Task: estimate the PBE+D3(BJ) result for MoTaP₂Cl₂ (P-6m2, no. 187).
Answer: lattice constant a 3.085 Å, lattice constant c 12.61 Å, density 6.548 g/cm³ and mean distance to the nearest neighbour 2.490 Å

Q: What does DFT (PBEsol) give for Ni₃Ru₂Ta₂Si₈ (R3m, no. 160)?
A: The lattice constant a is 3.877 Å, the lattice constant c is 50.44 Å, the density is 7.318 g/cm³, the mean distance to the nearest neighbour is 2.392 Å, the shortest distance from Si to its first shell of neighbours is 2.321 Å and the longest distance from Si to its first shell of neighbours is 2.981 Å.